Simulation summary

## alpha-Al2O3 [R-3c], Ba(Al)
HSE06 hybrid DFT results
nearest-neighbour Ba–O distance, charge state +2: 2.24 Å
off-center displacement of Ba (charge state +2): 0.56 Å
nearest-neighbour Ba–O distance, charge state +1: 2.17 Å
off-center displacement of Ba (charge state +1): 0.57 Å
nearest-neighbour Ba–O distance, charge state 0: 2.16 Å
off-center displacement of Ba (charge state 0): 0.59 Å

## cubic In2O3, Ba(In), on the 8a site with 6 O neighbours at a mean 2.18 Å
DD-RSH-CAM results
nearest-neighbour Ba–O distance, charge state +3: 2.41 Å
off-center displacement of Ba (charge state +3): 1.00 Å
nearest-neighbour Ba–O distance, charge state +1: 2.46 Å
off-center displacement of Ba (charge state +1): 0.08 Å
nearest-neighbour Ba–O distance, charge state 0: 2.50 Å
off-center displacement of Ba (charge state 0): 0.10 Å

## monoclinic ZrO2 [P21/c], Ba on Zr's site
DD-RSH-CAM results
nearest-neighbour Ba–O distance, charge state -1: 2.37 Å
off-center displacement of Ba (charge state -1): 0.44 Å
nearest-neighbour Ba–O distance, charge state -2: 2.34 Å
off-center displacement of Ba (charge state -2): 0.23 Å

## monoclinic Ga2O3, Ba(Ga), on the 4i site with 4 O neighbours at a mean 1.85 Å
HSE06 hybrid DFT results
nearest-neighbour Ba–O distance, charge state +2: 2.44 Å
off-center displacement of Ba (charge state +2): 1.06 Å
nearest-neighbour Ba–O distance, charge state -1: 2.31 Å
off-center displacement of Ba (charge state -1): 0.11 Å

## rutile TiO2 [P4_2/mnm], Ba(Ti)
HSE06 hybrid DFT results
nearest-neighbour Ba–O distance, charge state 0: 2.37 Å
off-center displacement of Ba (charge state 0): 0.64 Å
nearest-neighbour Ba–O distance, charge state -2: 2.33 Å
off-center displacement of Ba (charge state -2): 0.33 Å

## antiferroelectric PbZrO3, Ba(Pb), on the 4h site with 8 O neighbours at a mean 2.73 Å
HSE06 hybrid DFT results
remark: this charge state isn't settled
nearest-neighbour Ba–O distance, charge state +2: 2.56 Å
off-center displacement of Ba (charge state +2): 0.44 Å
nearest-neighbour Ba–O distance, charge state 0: 2.65 Å
off-center displacement of Ba (charge state 0): 0.30 Å

## wurtzite ZnO [P63mc], Ba on Zn's site
r2SCAN meta-GGA results
remark: this charge state isn't settled
nearest-neighbour Ba–O distance, charge state 0: 2.42 Å
off-center displacement of Ba (charge state 0): 0.15 Å

## HfO2 [Pca21], Ba on Hf's site
HSE06 hybrid DFT results
nearest-neighbour Ba–O distance, charge state 0: 2.33 Å
off-center displacement of Ba (charge state 0): 0.21 Å
nearest-neighbour Ba–O distance, charge state -1: 2.33 Å
off-center displacement of Ba (charge state -1): 0.24 Å
nearest-neighbour Ba–O distance, charge state -2: 2.31 Å
off-center displacement of Ba (charge state -2): 0.16 Å